HSE06 predicts that Ag2ZnSiO4 (space group Pc) has a net magnetization of 0.0 μB/atom.